r²SCAN+U gives GdMo5O8 in #14 a mass density of 7.15 g/cc and a formation energy with respect to competing phases of 200 meV atom⁻¹.

r²SCAN+rVV10 predicts that SiTe2 in I41/acd (no spin) has a mass density of 4.61 g/cc and an atomization energy per atom of 3.34 eV per atom. Experimentally, SiTe2 (phase not stated) has a density of 4.39 g/cm³.

DFT (r2SCAN) predicts that D022 WNi3 has a mass density of 12.90 g/cc, a formation energy with respect to competing phases of 28 meV atom⁻¹, an atomization energy per atom of 5.52 eV per atom and a density of states at the Fermi level of 0.68 per eV per atom.

DFT (PBEsol) gives SrZr2N3 in P-3m1 a mass density of 6.49 g/cc, a formation energy with respect to competing phases of -11 meV atom⁻¹ and a density of states at the Fermi level of 0.23 per eV per atom.

DFT (r2SCAN) gives Ca2Sn3GeP4 in #12 a mass density of 4.42 g/cc, a formation energy with respect to competing phases of 33 meV atom⁻¹, an atomization energy per atom of 3.69 eV per atom and a density of states at the Fermi level of 0.06 per eV per atom.

r²SCAN+rVV10 gives Lu2SeS2 in #152 a mass density of 6.69 g/cc, a formation energy with respect to competing phases of 30 meV atom⁻¹ and an atomization energy per atom of 5.83 eV per atom.

DFT (r2SCAN) predicts that LaPtIn in #189 has a mass density of 10.35 g/cc, a formation energy with respect to competing phases of -62 meV atom⁻¹, an atomization energy per atom of 5.11 eV per atom and a density of states at the Fermi level of 0.79 per eV per atom.

r²SCAN+rVV10 predicts that Ac3SbAsN in Pnma has a mass density of 7.75 g/cc, a formation energy with respect to competing phases of 43 meV atom⁻¹ and an atomization energy per atom of 5.24 eV per atom.